| Formula | Space group | Case | Functional | Bulk modulus K [GPa] | experimental value |
|---|---|---|---|---|---|
| NbZrCl₆ | Fm3̄m, no. 225 | - | SevenNet-0 (machine-learned potential) | 34 | - |
| face-centered cubic Ag | - | - | GGA-PBEsol | 119 | bulk modulus 103.6 GPa |
| cubic TiSrO₃ | Pm3̄m, no. 221 | optimization started from an orthorhombic Pmmm cell | rigid-ion Morse (force field) | 169 | bulk modulus 172 GPa |
| Sc2F3Br3 | R3 | - | SevenNet-0+D3(BJ) (machine-learned potential) | 23 | - |